Calculated properties

- pyrochlore Y2Mn2O7, (211) surface plane: r2SCAN+U IP 5.51 eV
- Pt4Cu5Al in P-1, (201) surface plane: DFT-r2SCAN surface energy 1.66 J/m^2
- Ca3Nb2O8 in R-3m, (10-11) surface: DFT-r2SCAN surface energy 0.60 J/m^2
- Li3V2(HPO4)2(PO4)2 in P1: r2SCAN+U compression modulus 96 GPa